Calculated properties

YAgAl in P-62m, hexagonal by PET-MAD-S 1.6 (machine-learned potential) (remark: without LO-TO splitting) => top zone-centre optical mode 244 1/cm